Task: estimate the PBEsol result for VIrGe in F-43m.
Answer: shear modulus (Hill average) 67.81 GPa, Young's modulus (Hill average) 183.3 GPa, elastic constant C11 270.8 GPa, elastic constant C12 172.7 GPa and elastic constant C44 84.26 GPa

Q: What does PET-OMAD-S (machine-learned potential) give for AsB4P3 in P-43m, #215?
A: The shear modulus (Hill average) is 126.3 GPa, the Young's modulus (Hill average) is 296.8 GPa, the highest zone-centre vibration of the computed cell is 769.9 cm⁻¹, the energy of mixing from BP and BAs in the F-43m structure is 12.40 meV/atom, the Poisson's ratio (Hill average) is 0.175 and the Vickers hardness (empirical estimate) is 19.07 GPa.

Q: What does PET-OMat-S (machine-learned potential) give for AlAs3B3Sb in Pm, #6?
A: The shear modulus (Hill average) is 70.66 GPa, the Young's modulus (Hill average) is 170.3 GPa, the Poisson's ratio (Hill average) is 0.205, the Vickers hardness (empirical estimate) is 10.67 GPa, the longitudinal speed of sound in a polycrystal is 6.262 km/s and the transverse speed of sound in a polycrystal is 3.814 km/s.

Task: estimate the PET-OMat-S (machine-learned potential) result for TaNi2Al3 in P4/mmm.
Answer: shear modulus (Hill average) 75.20 GPa, Young's modulus (Hill average) 194.8 GPa, elastic constant C11 245.2 GPa, elastic constant C12 95.45 GPa, elastic constant C13 138.9 GPa and elastic constant C33 192.7 GPa